BaSrAg (I4mm) was studied in PET-MAD-S 1.6 (machine-learned potential), where its elastic constant C44 equals 9.79 GPa, its Poisson's ratio (Hill average) equals 0.264, its longitudinal speed of sound in a polycrystal equals 2.728 km/s, its transverse speed of sound in a polycrystal equals 1.544 km/s and its elastic Debye temperature equals 149.0 K.